| crystal | case | method | remark | log10[uptake rate on W(110) / uptake rate on SiO2] at 150 °C | log10[uptake rate on W(110) / uptake rate on SiO2] at 250 °C |
|---|---|---|---|---|---|
| clean (110) surface of tungsten in comparison with amorphous SiO2 bearing 4.1 OH per square nanometer | initial uptake of bis(cyclopentadienyl)dimethylhafnium after the inhibitor acetic acid (100 Pa; a layer with a one-molecule gap in each cell wherever it stays), gas-phase precursor at a pressure of 10 Pa | transition-state theory on r2SCAN+rVV10 (no better than guessing on published processes) | this method missed its lab check on sticking probabilities; first steps on ideal surfaces, not a film's selectivity; one patch of a glass that a learned potential made; the slab has a lower form; this approach missed its lab check on selectivity; uptake on SiO2 may be too low; uptake on W(110) may be too low | -40.2 | -32.9 |